{"compound": "monoclinic HfCu2Rb2Te4", "space_group": "C2/m, #12", "system": "As substituting for Te (3-fold site), 8.33% As doping", "method": "SOGGA", "density of electronic states g(E) within roughly 0.4 eV on either side of the Fermi level [states/eV per atom]": 0.194}
{"compound": "tetragonal Rh2CaP2", "space_group": "I4/mmm, #139", "system": "As substituting for P, 10% As doping", "method": "WC", "density of electronic states g(E) within roughly 0.4 eV on either side of the Fermi level [states/eV per atom]": 0.548}
{"compound": "Sn3PO4F3", "space_group": "P1", "system": "H substituting for O (1-fold site), 1 in 12", "method": "HSE06", "cell parameter a [Å]": 12.03, "c [Å]": 5.056, "average distance from the dopant atom to the nearest neighboring atom [Å]": 1.403, "ΔV_atom/V_atom [%]": 5.596}
{"compound": "monoclinic Nb3TaAsP3", "space_group": "Cm, #8", "method": "LDA", "density of electronic states g(E) within roughly 0.4 eV on either side of the Fermi level [states/eV per atom]": 0.264}